{"formula": "BHCl adsorbed on Mo(110)", "xc": "r2SCAN+rVV10//rev-vdW-DF2", "remark": "the same calculation in rev-vdW-DF2 missed its lab check", "formation energy E_f with respect to gaseous BH₃, HCl and H₂ [eV]": -3.17}
{"formula": "Cl on O's site in amorphous InGaZnO4 of low density (4.75 g/cm³)", "case": "at an O site originally bonded to Ga at 1.81 Å, In at 2.05 Å, In at 2.21 Å, Fermi level at the conduction band minimum, against ½Cl2 and ½O2", "xc": "HSE06 (relaxed in HSE06)", "remark": "a learned potential made the glass; not checked against measurements; one site in one model; may include the glass's own relaxation", "defect formation energy, q = +1 [eV]": 1.59}
{"formula": "adsorbed CH₃C(CH₂)C(CH₃)CH₂O on Ru(101̄5)", "xc": "r2SCAN+rVV10//rev-vdW-DF2", "remark": "the same calculation in rev-vdW-DF2 missed its lab check", "formation energy E_f with respect to gaseous CH₄, H₂O and H₂ [eV]": 3.50}
{"formula": "adsorbed Rh(CO) on Rh(111)", "xc": "optB88-vdW//rev-vdW-DF2", "remark": "the same calculation in rev-vdW-DF2 missed its lab check", "formation energy w.r.t. Rh(s) + CH₄(g) + H₂O(g) + H₂(g) [eV]": 1.92}